MgMn₆Zn₂Sn₄ (Amm2); DFT (r2SCAN); energy of formation -0.03 eV per atom
KBa₂InS₄ (Ama2); r2SCAN+rVV10; volume 27.0 Å³ per atom
MnNiSn (F-43m); DFT (r2SCAN); largest atomic moment 3.83 μB; magnetisation 0.85 T; size of the spin polarisation at Fermi level 17 %; lead of parallel spins over the best other order 86 meV per magnetic atom
Li3I2Cl (I-4m2); hybrid DFT (HSE06); theoretical band gap 5.48 eV
RbNaCu₂O₄ (Cmmm); r2SCAN+rVV10; bulk modulus 45 GPa
CsYbI3 (Pnma); DFT (PBE); net moment 0.00 μB per atom
Zr₃PbH (Pm-3m); DFT (r2SCAN); volume 18.4 Å³ per atom
TlCu₃S₈ (R-3); r2SCAN+rVV10; net moment 0.00 μB per atom
Mn₃TiO₆ (R3); r2SCAN+U; volume 10.3 Å³ per atom
Gd₅Mo₂O₁₂ (C2/m); DFT (r2SCAN); net moment 0.32 μB per atom
Hf2Ga7 (P4/mmm); DFT (PBE); bulk modulus 88 GPa
Th₂Mn₂Ge₂C (P4₂/nmc); DFT (r2SCAN); volume 20.4 Å³ per atom